crystal & space group & functional & theoretical excess of the optical onset over the energy gap [eV] & direct absorption edge (α = 10 μm⁻¹) [eV] & direct-transition absorption coefficient α(589 nm) [per μm] & maximum theoretical PV efficiency for a 0.5-micrometer-thick absorber (direct absorption only) [%] \\
\hline
GaY3Se6 & Cmc21 & r2SCAN+rVV10 shifted to the HSE06 gap & 0.27 & 3.33 & 0.00 & 9.3 \\